Simulation summary

1. InP, (C_P–C_P) defect complex, most stable geometry for each charge state: hybrid DFT (HSE06) (remark: the pair may not be bound) shift of the defect formation energy on -1.5% hydrostatic volume change, q = -2, Fermi level pinned at the valence band maximum -289 meV, shift of the defect formation energy on +1.5% hydrostatic volume change, q = -2, Fermi level pinned at the valence band maximum 274 meV, E_f(ε) − E_f(0) for charge state q = -2 with E_F at the VBM, biaxial strain ε = -2% in the (001) plane, most favorable orientation -528 meV, E_f(ε) − E_f(0) for charge state q = -2 with E_F at the VBM, biaxial strain ε = +2% in the (001) plane, most favorable orientation 77 meV, formation enthalpy change of the defect in charge state -2 with uniaxial loading along [110] to -1% strain, preferred orientation, Fermi energy at the valence-band edge -204 meV, formation enthalpy change of the defect in charge state -2 with uniaxial loading along [110] to +1% strain, preferred orientation, Fermi energy at the valence-band edge 18 meV